Within DFT-r2SCAN, Au_Bi⁰ in AuAgBiSe3 [#11] (24-atom supercell, referenced to the pure elements) is found to have a formation energy of 1.47 eV.
An ultrathin sheet of InGaSTe [#164] (layer count 1) was studied in HSE06+D3, where its theoretical smallest direct gap equals 0.805 eV.
the (11-20) lithium niobite surface [#160] (t_film = 5.8 Å) was studied in DFT-PBEsol, where its electron affinity equals 3.00 eV.
An ultrathin sheet of ZrSn2S4Se2 [#12] (layer count 1) was studied in HSE06+D3, where its cleavage energy equals 0.22 J/m2.
Y6P2SbAs3 [Cm] was studied in PET-OMAD-S (machine-learned potential), where its shear modulus (Hill average) equals 47.73 GPa, its Young's modulus (Hill average) equals 119.5 GPa, its highest zone-centre vibration of the computed cell equals 284.9 cm⁻¹, its energy of mixing from Y3PSb2 and Y3PAs2 in the P-3m1 structure equals 10.42 meV/atom, its Poisson's ratio (Hill average) equals 0.252 and its longitudinal speed of sound in a polycrystal equals 5.136 km/s.
Si substituting for S (site 1 of 8) in AsS2 [P21] (1 in 16) was studied in DFT (LDA) (remark: doubtful: it includes the strain energy of another functional's geometry), where its substitution energy equals 1.85 eV.
Within DFT-r2SCAN, V2IrRh5 [#38] is found to have a formation energy of -0.45 eV/atom.
The (10-11) surface of Nb6Ni7 [R-3m] (12.4 Å film) was studied in HISS, where its density of states within about 0.2 eV of the Fermi level equals 0.709 states/eV per atom.